{"formula": "activated complex in the gas-phase protolytic reaction between Hf(CH3O)(OH)3 and H2O that yields Hf(OH)4 and CH3OH", "case": "singlet path", "xc": "ωB97X-D3(BJ)", "interatomic distance R(H-O) of the incipient bond [angstrom]": 1.16, "MBO(H···O) for the bond being formed": 0.52}
{"formula": "amorphous Ga2O3", "case": "Ga atom (bonded to 4 O; 3.90 Å from the defect) at an O vacancy (charge 0; the missing O was bonded to 3 Ga; nearest metals Ga at 1.6 Å, Ga at 1.7 Å, Ga at 1.8 Å, Ga at 3.2 Å and Ga at 3.4 Å)", "xc": "r2SCAN meta-GGA", "remark": "such values missed their lab check; a learned potential made the glass", "⁷¹Ga quadrupole coupling C_Q (eQV_zz/h) [MHz]": -19.3, "quadrupolar asymmetry": 0.81}
{"formula": "adsorbed Pb monomer on ML 1T-PtS2", "xc": "transition-state theory on rev-vdW-DF2 with r2SCAN+rVV10's prefactor", "remark": "the same calculation in r2SCAN+rVV10 missed its lab check on barriers; only a scale, as the barrier is under 3 kT", "surface-diffusion hop rate per path, lowest-barrier direction, 25 °C [s⁻¹]": 1.3e+11, "surface-diffusion hop rate per path, lowest-barrier direction, 100 °C [s⁻¹]": 2.2e+11, "surface-diffusion hop rate per path, lowest-barrier direction, 250 °C [s⁻¹]": 3.9e+11, "surface-diffusion hop rate per path, lowest-barrier direction, 400 °C [s⁻¹]": 5.5e+11}
{"formula": "GaN", "case": "K_Ga center, charge -2", "xc": "PBEsol (partly with r2SCAN force constants) + T-matrix", "remark": "not checked against measurements; the defect's scattering is probably a little low; a charged defect's resonance can depend on the cell's size", "lowest phonon scattering resonance frequency (sharp or broad) from phase-shift analysis [THz]": 2.6}